Calculated properties

[HSEsol] Y4HfTi2SnO14 in C2/m (remark: doubtful: it includes the strain energy of another functional's geometry): energy of mixing from Y4Ti3SnO14 and Y4Hf3SnO14 in the R-3m structure = 0.820 meV/atom